Calculated properties

Within DFT-r2SCAN, Cl_N in the TiN(001)/m-ZrO<sub>2</sub>(010)/TiN(001) stack with 5.5 excess O per nm² (electrode surface layer at interface 1, local coordination 5×Ti, areal concentration 9.2×10¹³ cm⁻²) (remark: one site in one model) is found to have a length of the Cl atom's shortest bond, to Ti of 2.45 Å and a Bader charge of the Cl atom of -0.75 e.